DFT results

| Compound | System | Theory | Remark | Result |
|---|---|---|---|---|
| substrate-free Hf$_{0.5}$Zr$_{0.5}$O$_2$ film with a thickness of 6 cation layers, cut parallel to the (010) plane of the polar Pca21 crystal | peroxide-forming O adatoms at a coverage of 2 per 27 Å² on each side, polar axis along [001], Hf and Zr on alternating planes | r2SCAN+rVV10 | not checked against measurements | average nearest-neighbour bond length in cation plane 1 counted inwards from the surface (mean of upper and lower faces) 2.111 Å; average nearest-neighbour bond length in cation plane 2 counted inwards from the surface (mean of upper and lower faces) 2.139 Å; average nearest-neighbour bond length in cation plane 3 counted inwards from the surface (mean of upper and lower faces) 2.139 Å |
| free-standing (100) slab of tetragonal (P42/nmc) ZrO$_2$ with 8 cation layers | reference cell for hkl: 3.6 × 3.6 × 5.2 Å, adsorbate loading per face: 3 NH$_3$ per 37 Å² | r2SCAN+rVV10 | not checked against measurements | average nearest-neighbour bond length in cation plane 1 counted inwards from the surface (mean of upper and lower faces) 2.146 Å; average nearest-neighbour bond length in cation plane 2 counted inwards from the surface (mean of upper and lower faces) 2.170 Å; average nearest-neighbour bond length in cation plane 3 counted inwards from the surface (mean of upper and lower faces) 2.155 Å; average nearest-neighbour bond length in cation plane 4 counted inwards from the surface (mean of upper and lower faces) 2.156 Å |
| nonpolar o-phase (Pbcn) HfO$_2$ (001) film with 8 layers of metal ions and vacuum on both sides | 4.9 x 5.7 x 5.2 Å reference cell for hkl, uncovered surfaces | r2SCAN+rVV10 | not checked against measurements | average nearest-neighbour bond length in cation plane 1 counted inwards from the surface (mean of upper and lower faces) 2.020 Å; average nearest-neighbour bond length in cation plane 2 counted inwards from the surface (mean of upper and lower faces) 2.077 Å; average nearest-neighbour bond length in cation plane 3 counted inwards from the surface (mean of upper and lower faces) 2.083 Å; average nearest-neighbour bond length in cation plane 4 counted inwards from the surface (mean of upper and lower faces) 2.081 Å |